Calculated properties

1. orthorhombic NiPdSi₂ (#31): PBE (remark: without LO-TO splitting) highest zone-center phonon 417 cm-1
2. rhombohedral SbBP₂ (#160), at 4.5 GPa: AM05 density of states at the Fermi level 0.242 states/eV per atom, mean Fermi velocity 13.11 10⁵ m/s
3. orthorhombic Cr₂BiTlO₆ (#25), on the lattice of TlBiMo2O6: HSE06 magnetic moment 0.42 μB/atom
4. tetragonal ordered Nb₀.₅Ta₀.₅CrN (#99): RPBE (remark: doubtful) calculated band gap 0.00 eV
5. VCoSi (F-43m), -3% biaxial strain in the (001) plane: PBEsol (remark: doubtful) static dielectric constant 41.8
6. trigonal ordered MoSe₀.₅Te₁.₅ (#156), -2.25% biaxial strain in the (0001) plane: PBE (remark: doubtful) hole mass (harmonic mean over directions) 0.673 m_e
7. Al3In2N5 (R-3m): MACE-MPA-0 (machine-learned potential) bulk modulus 226 GPa
8. monoclinic ordered In₀.₅Al₀.₅Sb₀.₂₅As₀.₇₅ (#6): PET-OMat-S (machine-learned potential) volume 28.0 Å³/atom
9. rock salt mercury(II) telluride, started as rocksalt: PET-OMat-S (machine-learned potential) elastic Debye temperature 154.1 K [experiment: HgTe (sphalerite, F-43m): Debye temperature 141 K]
10. fluorite-type cobalt disilicide (#225): LDA density of states within about 0.2 eV of the Fermi level 0.344 states/eV per atom, mean Fermi velocity 7.518 10⁵ m/s
11. hexagonal Pd₂Si (dipalladium silicide) (#194), at 10 GPa: LDA+SOC density of states within about 0.2 eV of the Fermi level 0.447 states/eV per atom
12. Ti2TaCo6Pt3 (Pmm2): EAM (force field) lowest optical phonon at the zone centre (negative if imaginary) 67.99 cm⁻¹